Computed values

According to DFT-PBEsol, a (100) surface slab of Ca-Au-Ga compound CaAuGa (roughly 8 angstroms thick, using the ordered phase's crystallographic axes, outermost calcium atoms replaced by strontium) has a work function of 2.56 eV. At the DFT-r2SCAN level, cobalt on the nickel site in cubic perovskite SrNiO3 (on 1 of 8 sublattice sites) (remark: doubtful) shows a density of states within about 0.4 eV of the Fermi level of 0.751 states/eV per atom, a spin polarisation near the Fermi level of 9.76 %, a net spin moment of the cell of 5.418 μB and a largest spin moment on one atom of 2.695 μB. At the r²SCAN+D4 level, antimony on the selenium site in a sheet of Ga2SeS (on 1 of 8 sublattice sites) (remark: doubtful) shows an ionization potential of 5.93 eV. At the rVV10 level, a neutral molybdenum-on-tungsten antisite defect (site 2 of 2) in TaW2MoS8 (tantalum tungsten molybdenum sulfide) in Cm, No. 8 (24-atom supercell) (remark: doubtful: it relaxed to a cell whose proportions differ from the given one's by over 8%) shows a density of states within about 0.4 eV of the Fermi level of 0.276 states/eV per atom. At the PET-OMAD-S (machine-learned potential) level, ZrTiSi4 (zirconium titanium silicide) in Pmma, No. 51 shows an energy of formation of -0.71 eV per atom. According to HISS+SOC, the (010) surface of B3PAsSb in Cm (5.1 Å film) has a calculated smallest direct gap of 0.558 eV. According to DFT-PBEsol, the Fe-Pt compound FePt4 in I4/m, No. 87 has a lowest optical phonon at the zone centre (negative if imaginary) of 101.4 cm⁻¹. According to DFT-PBEsol, the (11-20) surface of Zr-In compound Zr2In in P63/mmc, No. 194 (film 10.0 angstroms in thickness) has a surface energy of 1.62 J/m². According to DFT (LDA), the Zr-Ti-Mn compound ZrTi4Mn in C2/m, No. 12 has a density of states within about 0.2 eV of the Fermi level of 0.929 states/eV per atom. According to DFT-r2SCAN, vanadium on the silicon site in tetragonal FeSi2 (on 1 of 16 sublattice sites) has a density of states within about 0.4 eV of the Fermi level of 0.488 states/eV per atom. According to DFT-r2SCAN, a neutral Al vacancy (next to 3 Ag and 9 Al) in Ag2Al3 in R-3m (35-atom cell, Al-rich) has a defect formation energy of 0.96 eV. According to DFT-r2SCAN, Sc3CuCd3Si2 in P-62m has a density of states within about 0.4 eV of the Fermi level of 0.367 states/eV per atom. At the DFT-r2SCAN level, the (11-20) surface of V4InAlC2 in P-6m2 (5.9 Å film) shows a work function of 4.00 eV. According to AK13, Y2Ag2Te3Se in P-3m1, No. 164 has a calculated band gap of 1.35 eV. At the DFT-HSE06 level, MgCd2STeSe in C2/c, No. 15 shows a calculated band gap of 0.68 eV. At the DFT-PBEsol level, germanium on the nitrogen site in AgCNS in Pnnm, No. 58 (on 1 of 8 sublattice sites) shows a substitution energy of 3.05 eV. At the DFT-HSE06 level, the (11-20) surface of Mg2PbS3 (magnesium lead sulfide) in P-3m1, No. 164 (film 7.6 angstroms in thickness) shows a mean distance to the nearest neighbour of 2.488 Å, a distance between the film's outermost nuclei of 6.398 Å and a shortest distance between two atoms of 2.424 Å. According to DFT-HSE06, platinum on the palladium site in ZrPd2O6 (zirconium palladium oxide) in P-31m, No. 162 (on 1 of 6 sublattice sites) has a calculated widest gap near the Fermi level of 2.720 eV and a calculated gap between filled and empty levels of 2.720 eV. According to r²SCAN+SOC, the V-Ru-Co-Pt compound VRuCoPt in Pmmm, No. 47 has a density of states within about 0.4 eV of the Fermi level of 0.735 states/eV per atom. At the DFT-r2SCAN level, a hexagonal close-packed Sn(0001) slab (film 21.3 angstroms in thickness) shows a density of states within about 0.2 eV of the Fermi level of 0.543 states/eV per atom. According to DFT-r2SCAN, the neutral zinc vacancy (next to 2 Sc, 4 Y and 8 Zn) in Y-Sc-Zn compound YScZn6 in P4/mmm, No. 123 (32-atom supercell) has a mean outward shift of the defect site's first shell of neighbours of -0.018 Å and a largest shift of a host atom of 0.111 Å. At the optB86b-vdW level, an ultrathin sheet of HfTaS2Se2 shows a work function of 5.14 eV. According to DFT-r2SCAN, a neutral Se vacancy (next to 1 Mn and 2 Pt) in a sheet of MnPt2Se6 (27-atom cell, from the pure elements) has a defect formation energy of 1.74 eV. At the AM05 level, a substitutional iridium atom in Ag (on 1 of 27 sublattice sites) (remark: doubtful) shows a density of states within about 0.4 eV of the Fermi level of 0.274 states/eV per atom. At the DFT-r2SCAN level, Ga8As5N3 in I4/mmm, No. 139 shows a density of states within about 0.4 eV of the Fermi level of 0.376 states/eV per atom. According to DFT-r2SCAN, the Fe-Co compound Fe11Co5 in P4/mmm, No. 123 has a density of states within about 0.4 eV of the Fermi level of 0.370 states/eV per atom, a spin polarisation near the Fermi level of -28.02 % and a largest spin moment on one atom of 2.916 μB. According to DFT-PBEsol, the (100) surface of Zr3Nb2N5 (zirconium niobium nitride) in C2/m, No. 12 (film 18.4 angstroms in thickness) has a density of states within about 0.2 eV of the Fermi level of 0.363 states/eV per atom. At the DFT-HSE06 level, neutral interstitial germanium in Ti4GeC2P in P-6m2, No. 187 (32-atom supercell) shows a density of states within about 0.4 eV of the Fermi level of 0.324 states/eV per atom. At the DFT-r2SCAN level, a Cd5S2Se3(100) slab in I-4m2, No. 119 (film 4.2 angstroms in thickness) shows an electron affinity of 3.71 eV. According to DFT-PBEsol, the (010) surface of BiGaO3 (bismuth gallium oxide) in Pmc21, No. 26 (film 11.8 angstroms in thickness) has an ionization potential of 5.33 eV. At the DFT-r2SCAN level, the (100) surface of Cu-Al compound Cu7Al3 in C2/m, No. 12 (film 12.8 angstroms in thickness) shows a mean distance to the nearest neighbour of 2.500 Å, a distance between the film's outermost nuclei of 11.31 Å and a shortest distance between two atoms of 2.436 Å. According to DFT-HSE06, the Ta-Mo-Ni-Al compound TaMoNiAl in F-43m, No. 216 (remark: doubtful: it includes the strain energy of another functional's geometry) has an energy of formation of -0.19 eV per atom.